DFT results

Calculations on P at the Σ5 (001) twist boundary in body-centred cubic Mo (solute coverage of one atom per 0.99 nm²) with r²SCAN (remark: only its sign was checked against measurements) yield a Rice-Wang change in the work of separation per solute atom (negative if embrittling) (solute at its most stable site on either fracture surface) of -2.03 eV and a change in the work of separation per area (solute at its most stable site on either fracture surface) of -0.33 J/m².